When the Sc-Ta pair (Sc_Hf–Ta_Hf) in monoclinic HfO2 (space group P21/c) (charge -1, spin 1/2, about C1 symmetry, nucleus: Ta with 7 O at 2.01 to 2.24 Å, part of the defect and with the most spin) is calculated with PBEsol on HSE06 geometries (remark: transition-metal guests' couplings missed their lab check; the orbital term is left out, and may be large; the isotropic part lacks core polarization), the A_dip(¹⁸¹Ta) (A∥ = A_iso + 2A_dip) is -61.3 MHz.